Computed values

Ag3PS4 (C2, no. 5); r2SCAN+rVV10; ΔH_f -0.2 eV/atom
KNiCoF6 (P4mm, no. 99); r2SCAN+U; total magnetic moment per atom 0.0 μB per atom
AlHTe (Pmn21); an optimally tuned hybrid (PBE-based); tuned SR EXX fraction 36.8 %; ⟨r²⟩ − ⟨r⟩² of the Wannier function used for tuning 2.90 Å²
cubic perovskite KNiF3; hybrid DFT (HSE06); total magnetic moment per atom 0.0 μB per atom
Au3Zn (I4/mmm, no. 139); DFT (r2SCAN); total magnetic moment per atom 0.0 μB per atom
TiTaB4 (P6/mmm, no. 191); DFT (PBE); ρ_calc 8.48 g/cm3; signed distance to the hull of all other phases (positive above) -32 meV per atom; E_coh 7.29 eV/atom; total DOS at the Fermi energy 0.24 per eV per atom
α-MoCl3; r2SCAN+U+rVV10; interlayer slip barrier per unit area 1.06 meV/Å²; energy barrier for interlayer sliding at the more resistant gap if two exist 1.06 meV/Å²
Sr6CuS3 (R3m, no. 160), spin polarization neglected; DFT (r2SCAN); ΔH_f -1.5 eV/atom
NiInF6 (P312, no. 149); r2SCAN+U; maximum local magnetic moment 2.25 μ_B; J_s 0.00 T; energy of the lowest non-ferromagnetic order relative to the ferromagnetic state -4 meV per magnetic atom
TaBS (R-3m, no. 166); r2SCAN+rVV10; ΔH_f -1.0 eV/atom
Mn6O7 (P-1, no. 2); DFT (r2SCAN); atomic volume 11 Å3/atom
SrNi2P4 (I4/mmm, no. 139); DFT (r2SCAN); ΔH_f -0.7 eV/atom
Co2F5 (Cm, no. 8); r2SCAN+U; ΔH_f -2.1 eV/atom
ordered Mg0.5Hg0.5O (R-3m, no. 166); DFT (r2SCAN); total magnetic moment per atom 0.0 μB per atom
Cs2MnVF6 (Fm-3m); DFT (r2SCAN); total magnetic moment per atom 0.2 μB per atom
Si3O5F2 (Ama2, no. 40); a fit to the RPA's screening (on r2SCAN's bands); inverse screening length μ 1.24 Å⁻¹
Na2IrO4 (C2/c, no. 15); DFT (r2SCAN); total magnetic moment per atom 0.0 μB per atom
Li3Cu2SbO6 (C2/m); DFT (r2SCAN); atomic volume 10 Å3/atom
Be5Ga4B6S20 (I-4, no. 82); HSEsol; ΔH_f -0.8 eV/atom
Cs2Hg3I6Br2 (Cm); hybrid DFT (HSE06); calculated bandgap 2.8 eV
KRh(PO4)2 (C2/m, no. 12); r2SCAN linear response, mean field; Néel temperature in the mean-field approximation (linear response) 127 K
Rb2GaH3 (R3m, no. 160); hybrid DFT (HSE06); calculated direct band gap 2.67 eV
monoclinic Rb2KScF6; DFT (r2SCAN); electronic dielectric permittivity ε_el (r2SCAN meta-GGA) 2.06
Li2SiTeO6 (R3, no. 146); DFT (r2SCAN); ΔH_f -2.0 eV/atom